{"compound": "initially bare bixbyite Y2O3(111), after adsorbing 6.2 HBr per nm²", "system": "1.94 nm² cell", "method": "RPBE//r2SCAN+rVV10", "remark": "a rebuilt layer, which a real surface needn't reach", "surface-modification-induced change in vacuum level relative to the electrostatic potential at the slab center [eV]": 1.19}
{"compound": "rutile-type SnO2(110) with an adsorbed coverage of 14.0 H per nm² on the initially bare surface", "system": "cell area 1.29 nm²", "method": "HSE06//r2SCAN+rVV10", "remark": "a rebuilt layer, which a real surface needn't reach; electrons probably enter the slab's conduction band, so it's sensitive to the cell and method; sensitive to the slab's thickness", "surface-modification-induced change in vacuum level relative to the electrostatic potential at the slab center [eV]": -2.12}
{"compound": "Ge(110), each top Ge atom capped by one H, after adsorption of 1.5 H nm⁻²", "system": "cell area 1.36 nm²", "method": "r2SCAN+rVV10", "remark": "a rebuilt layer, which a real surface needn't reach; this method missed its lab check on level shifts", "surface-modification-induced change in vacuum level relative to the electrostatic potential at the slab center [eV]": 0.04}
{"compound": "initially bare amorphous InGaZnO4 surface at an adsorbed HCl coverage of 6.0 nm⁻²", "system": "cell area 1.16 nm²", "method": "HSE06//r2SCAN+rVV10", "remark": "a rebuilt layer, which a real surface needn't reach; one patch of a glass that a learned potential made", "surface-modification-induced change in vacuum level relative to the electrostatic potential at the slab center [eV]": 0.42}
{"compound": "TiO2-terminated (001) surface of tetragonal SrTiO3, bare before adsorbing 5.0 HF per nm²", "system": "cell area 1.21 nm²", "method": "HSE06//r2SCAN+rVV10", "remark": "a rebuilt layer, which a real surface needn't reach", "surface-modification-induced change in vacuum level relative to the electrostatic potential at the slab center [eV]": 0.49}
{"compound": "fluorinated m-ZrO2(001) (7.5 bridging F nm⁻²) after exchange of 3.7 O nm⁻² for 2 F apiece", "system": "cell area 1.07 nm²", "method": "rev-vdW-DF2//r2SCAN+rVV10", "surface-modification-induced change in vacuum level relative to the electrostatic potential at the slab center [eV]": 1.25}
{"compound": "initially bare α-MoO3(010), after replacing 0.8 O per nm² by 2 Cl each", "system": "1.29 nm² cell", "method": "r2SCAN+rVV10", "remark": "a rebuilt layer, which a real surface needn't reach; the slab may be too thin", "surface-modification-induced change in vacuum level relative to the electrostatic potential at the slab center [eV]": -0.20}
{"compound": "initially bare In0.5Ga0.5As(110), after adsorbing 4.1 Cl per nm²", "system": "1.46 nm² cell", "method": "RPBE//r2SCAN+rVV10", "remark": "a rebuilt layer, which a real surface needn't reach; r2SCAN+rVV10 missed its lab check on level shifts; the alloy is an ordered stand-in", "surface-modification-induced change in vacuum level relative to the electrostatic potential at the slab center [eV]": 1.26}
{"compound": "initially bare Cu2O(111), after replacing 0.8 O per nm² by 2 Cl each", "system": "1.24 nm² cell", "method": "r2SCAN+rVV10", "remark": "a rebuilt layer, which a real surface needn't reach; its electronic state is in doubt", "surface-modification-induced change in vacuum level relative to the electrostatic potential at the slab center [eV]": 0.27}
{"compound": "(000-1) face of 4H-SiC with one H on each top C atom, after adsorbing 1.0 HF units per nm²", "system": "cell area 0.98 nm²", "method": "RPBE//r2SCAN+rVV10", "remark": "a rebuilt layer, which a real surface needn't reach; on the hexagonally stacked one of this polytype's two terraces; r2SCAN+rVV10 missed its lab check on level shifts", "surface-modification-induced change in vacuum level relative to the electrostatic potential at the slab center [eV]": 0.51}
{"compound": "Cl-for-NH2 exchanged GaN(10-10) at 1.0 per nm², with one NH2 on each top Ga and one H on each top N before the exchange", "system": "cell area 0.99 nm²", "method": "HSE06//r2SCAN+rVV10", "surface-modification-induced change in vacuum level relative to the electrostatic potential at the slab center [eV]": 0.42}
{"compound": "α-quartz SiO2(0001) with 9.7 F per nm², after replacing 2.1 O per nm² by 2 F each", "system": "cell area 1.44 nm²", "method": "HSE06//r2SCAN+rVV10", "surface-modification-induced change in vacuum level relative to the electrostatic potential at the slab center [eV]": 0.02}
{"compound": "initially bare Si(111), with adatoms and rest atoms (2×2), after adsorbing 10.4 F per nm²", "system": "1.53 nm² cell", "method": "rev-vdW-DF2//r2SCAN+rVV10", "remark": "a rebuilt layer, which a real surface needn't reach; r2SCAN+rVV10 missed its lab check on level shifts", "surface-modification-induced change in vacuum level relative to the electrostatic potential at the slab center [eV]": 1.54}
{"compound": "diamond(111), with one H on each top C atom, after replacing 13.7 H per nm² by Cl", "system": "cell area 0.88 nm²", "method": "r2SCAN+rVV10", "remark": "this coverage is unstable against its neighbours, or a lower structure was missed; this method missed its lab check on level shifts", "surface-modification-induced change in vacuum level relative to the electrostatic potential at the slab center [eV]": 3.41}
{"compound": "clean hexagonal La2O3(0001) surface after substitution of 7.5 O nm⁻² by 2 Cl each", "system": "cell area 1.20 nm²", "method": "r2SCAN+rVV10", "remark": "a rebuilt layer, which a real surface needn't reach", "surface-modification-induced change in vacuum level relative to the electrostatic potential at the slab center [eV]": 1.65}
{"compound": "initially bare GaAs(110), after adsorbing 0.7 HBr per nm²", "system": "1.35 nm² cell", "method": "HSE06//r2SCAN+rVV10", "remark": "r2SCAN+rVV10 missed its lab check on level shifts", "surface-modification-induced change in vacuum level relative to the electrostatic potential at the slab center [eV]": 0.26}
{"compound": "a rearranged form of bare β-Si3N4(0001), after adsorbing 9.3 HF per nm²", "system": "1.50 nm² cell", "method": "RPBE//r2SCAN+rVV10", "remark": "a rebuilt layer, which a real surface needn't reach", "surface-modification-induced change in vacuum level relative to the electrostatic potential at the slab center [eV]": -0.90}
{"compound": "initially clean InP(110) after adsorption of 4.1 Br atoms per nm²", "system": "cell area 1.47 nm²", "method": "r2SCAN+rVV10", "remark": "a rebuilt layer, which a real surface needn't reach; this method missed its lab check on level shifts", "surface-modification-induced change in vacuum level relative to the electrostatic potential at the slab center [eV]": 1.02}
{"compound": "MgO(100), bare before modification, with each of 5.7 O per nm² replaced by 2 Cl", "system": "cell area 1.41 nm²", "method": "RPBE//r2SCAN+rVV10", "remark": "a rebuilt layer, which a real surface needn't reach", "surface-modification-induced change in vacuum level relative to the electrostatic potential at the slab center [eV]": 2.16}
{"compound": "wurtzite ZnO(10-10) with 11.9 H/nm² adsorbed on the bare surface", "system": "cell area 1.34 nm²", "method": "RPBE//r2SCAN+rVV10", "remark": "a rebuilt layer, which a real surface needn't reach", "surface-modification-induced change in vacuum level relative to the electrostatic potential at the slab center [eV]": -0.99}
{"compound": "a rearranged form of fluorinated monoclinic HfO2(-111), with F, after adsorbing 4.6 HF per nm²", "system": "1.31 nm² cell", "method": "r2SCAN+rVV10", "remark": "a rebuilt layer, which a real surface needn't reach", "surface-modification-induced change in vacuum level relative to the electrostatic potential at the slab center [eV]": -1.09}
{"compound": "AlN(0001) with three F for every four top Al atoms, after adsorption of 4.0 HF per nm²", "system": "cell area 1.00 nm²", "method": "HSE06//r2SCAN+rVV10", "remark": "a rebuilt layer, which a real surface needn't reach; the polar slab has an unscreened field", "surface-modification-induced change in vacuum level relative to the electrostatic potential at the slab center [eV]": 0.57}